Simulation summary

crystal & space group & theory & remark & E$_{form}$ [eV/atom] & experiment \\
\hline
Mo$_6$GaAs & #200 & AM05 & doubtful: it includes the strain energy of another functional's geometry & -0.13 & - \\
AgNiZn & #189 & DFT-LDA & - & 0.09 & - \\
ScCu$_2$InO$_4$ & #164 & r2SCAN+D3(BJ) & - & -1.96 & - \\
CaPbTi2O6 & P4/mmm & GGA-PBE & - & -2.69 & - \\
In$_4$C$_2$Ge & #160 & r2SCAN+rVV10 & doubtful: it includes the strain energy of another functional's geometry & 0.76 & - \\
YNbO$_4$ & #13 & WC & - & -3.32 & - \\
Hf$_3$TiS$_8$ & #10 & WC & doubtful: it includes the strain energy of another functional's geometry & -1.65 & - \\
Fe3PtPd2 & P4/mmm & GGA-PBEsol & doubtful: it includes the strain energy of another functional's geometry & -0.08 & - \\
IrCo$_3$Si$_4$ & #6 & GGA-PBE & - & -0.57 & - \\
ZnSiPBi & R3m & GGA-PBE & - & 0.23 & - \\
Hf$_2$Br$_3$Cl$_3$ & #8 & PBE+D3(BJ) & - & -1.62 & - \\
CuBiO$_2$ & #166 & SevenNet-l3i5 (machine-learned potential) & - & -0.59 & - \\
TaSbO$_5$ & #6 & DFT-LDA & - & -2.39 & - \\
BaNiAuGa$_2$ & #129 & GGA-PBE & - & -0.47 & - \\
In2AuSb3 & Imm2 & PET-OMat-S (machine-learned potential) & - & 0.00 & - \\
NbZrO$_4$ & #125 & MACE-MPA-0 (machine-learned potential) & - & -2.98 & - \\
LiCo$_4$PBi$_2$ & #123 & GGA-PBEsol & - & -0.10 & - \\
ZrTiSi2 & Pmmm & r²SCAN & doubtful: it includes the strain energy of another functional's geometry & -0.51 & - \\
PbHgI$_4$ & #166 & r2SCAN+rVV10 & - & -0.78 & - \\
ZrTiO$_4$ & #59 & revTPSS & doubtful: it includes the strain energy of another functional's geometry & -3.12 & ZrTiO4 (Pbcn): formation enthalpy -2024.1 kJ/mol (298 K) \\
K2Sr8Si3S5 & Fmm2 & GGA-PBE & - & -0.98 & - \\
CoRh$_2$CuAl$_8$ & #65 & MACE-MPA-0 (machine-learned potential) & - & -0.48 & - \\
Sr$_2$HfSnO$_6$ & #225 & r²SCAN & - & -3.12 & - \\
In2BPSb2 & Imm2 & GGA-PBE & - & 0.28 & - \\